PET-OMat-S (machine-learned potential) predicts that the neutral Na self-interstitial in Cs2NaFeBr6 (space group I4/mmm) (30-atom cell, from the pure elements) (remark: not the ground state) has an energy of formation of -1.85 eV.
optB86b-vdW predicts that a neutral Nb-on-Ru antisite (next to 8 Nb and 6 Ru) in Nb4Ru5Zn (space group P4/mmm) (40-atom cell, from the pure elements) (remark: doubtful: it includes the strain energy of another functional's geometry) has an energy of formation of -0.37 eV.
DFT-r2SCAN predicts that a neutral Co monovacancy in TiRuCoGe (space group F-43m) (32-atom cell, from the pure elements) (remark: doubtful) has an energy of formation of 0.28 eV.
PET-OMat-S (machine-learned potential) gives a neutral Te vacancy (site 1 of 2) in Hf3SSe3Te2 (space group P3m1) (36-atom cell, from the pure elements) (remark: doubtful: it includes the strain energy of another functional's geometry) an energy of formation of 2.46 eV.
DFT-r2SCAN gives a neutral Ni monovacancy (site 3 of 3) in ZrNi5Al4 (space group P4/mmm) (40-atom cell, from the pure elements) an energy of formation of 1.31 eV.
DFT-PBEsol gives a neutral Rb monovacancy in Rb2CuTaS4 (space group Fddd) (32-atom cell, from the pure elements) an energy of formation of 3.37 eV.
DFT (LDA) predicts that a neutral Re-on-Pu antisite in PuReB2 (space group Pnma) (32-atom cell, from the pure elements) (remark: doubtful: it includes the strain energy of another functional's geometry) has an energy of formation of 1.86 eV.
r2SCAN+rVV10 gives a neutral Ba monovacancy (12-fold site) in Ba2Sr2Cu (space group P4/mmm) (30-atom cell, from the pure elements) an energy of formation of 0.92 eV.